Computed values

amorphous Ga-Zn-O with Ga:Zn = 1:2, metal with a share of the trapped electrons at an O vacancy (charge 0) by r²SCAN (remark: such values missed their lab check; a learned potential made the glass; some sites include a lasting rearrangement of the glass) → magnitude of the ⁷¹Ga quadrupole coupling constant C_Q, averaged over 27 sites where the metal is Ga 19.8 MHz, smallest magnitude of the ⁷¹Ga quadrupole coupling constant C_Q over 27 sites where the metal is Ga 5.5 MHz, absolute ⁷¹Ga C_Q (highest of 27 sites where that metal is Ga) 29.8 MHz, standard deviation (1σ) of the magnitude of the ⁷¹Ga quadrupolar coupling constant C_Q over 27 sites where that atom is Ga 7.1 MHz, mean ⁷¹Ga quadrupolar coupling strength C_Q (magnitude) over 24 sites bonded to 3 O 20.2 MHz, mean ⁷¹Ga quadrupolar coupling strength C_Q (magnitude) over 3 sites bonded to 4 O 16.9 MHz
amorphous In-Ga-O with In:Ga = 2:1, nearest metal to an H on metal at interstitial H (charge -1) by LAK on r²SCAN geometries (remark: such values missed their lab check; a learned potential made the glass; some sites aren't minima in HSE06; some sites include a lasting rearrangement of the glass; most sites probably have a lower form) → magnitude of the ⁷¹Ga quadrupole coupling constant C_Q, averaged over 11 sites where the metal is Ga 17.1 MHz, smallest magnitude of the ⁷¹Ga quadrupole coupling constant C_Q over 11 sites where the metal is Ga 7.3 MHz, absolute ⁷¹Ga C_Q (highest of 11 sites where that metal is Ga) 29.2 MHz, standard deviation (1σ) of the magnitude of the ⁷¹Ga quadrupolar coupling constant C_Q over 11 sites where that atom is Ga 7.8 MHz, mean magnitude of the ⁷¹Ga quadrupole coupling constant C_Q over the 5 sites bonded to 3 O and 1 H 21.2 MHz, mean magnitude of the ⁷¹Ga quadrupole coupling constant C_Q over the 5 sites bonded to 4 O and 1 H 14.0 MHz
amorphous multicomponent oxide with In, Ga and Zn cations in a mole ratio of 1:2:1, metal atom (of those within 4 Å) whose 1s level changes most at an O vacancy (charge +2) by HSE06 on r²SCAN geometries (remark: such values missed their lab check; a learned potential made the glass; some sites aren't minima in HSE06; some sites include a lasting rearrangement of the glass) → magnitude of the ⁷¹Ga quadrupole coupling constant C_Q, averaged over 16 sites where the metal is Ga 30.1 MHz, smallest magnitude of the ⁷¹Ga quadrupole coupling constant C_Q over 16 sites where the metal is Ga 10.1 MHz, absolute ⁷¹Ga C_Q (highest of 16 sites where that metal is Ga) 58.0 MHz, standard deviation (1σ) of the magnitude of the ⁷¹Ga quadrupolar coupling constant C_Q over 16 sites where that atom is Ga 14.0 MHz, mean ⁷¹Ga quadrupolar coupling strength C_Q (magnitude) over 12 sites bonded to 4 O 29.7 MHz, mean ⁷¹Ga quadrupolar coupling strength C_Q (magnitude) over 3 sites bonded to 5 O 22.6 MHz
Ga2O3 (amorphous), metal atom (of those within 4 Å) whose 1s level changes most at interstitial H (charge +1) by HSE06 on r²SCAN geometries (remark: such values missed their lab check; a learned potential made the glass; some sites include a lasting rearrangement of the glass) → magnitude of the ⁷¹Ga quadrupole coupling constant C_Q, averaged over 31 sites where the metal is Ga 18.3 MHz, smallest magnitude of the ⁷¹Ga quadrupole coupling constant C_Q over 31 sites where the metal is Ga 6.0 MHz, absolute ⁷¹Ga C_Q (highest of 31 sites where that metal is Ga) 33.3 MHz, standard deviation (1σ) of the magnitude of the ⁷¹Ga quadrupolar coupling constant C_Q over 31 sites where that atom is Ga 7.4 MHz, mean ⁷¹Ga quadrupolar coupling strength C_Q (magnitude) over 14 sites bonded to 4 O 21.8 MHz, mean ⁷¹Ga quadrupolar coupling strength C_Q (magnitude) over 14 sites bonded to 5 O 16.3 MHz